First-principles data

Calculations on TlKBr2 (space group No. 164) with DFT-PBEsol yield a c13 of 14.50 GPa, a c33 of 31.41 GPa, a c44 of 12.29 GPa, a Poisson's ratio (Hill) of 0.328, a longitudinal wave speed cL in a polycrystal of 2.399 km/s and an aggregate shear-wave velocity VS of 1.214 km/s.
With DFT-PBEsol, we obtain for Mo2WTa2 (space group No. 12) (+1.5% (001) biaxial strain) a largest Mo–ligand distance in the first coordination shell of 2.791 Å and a (001) out-of-plane strain of -1.556 %.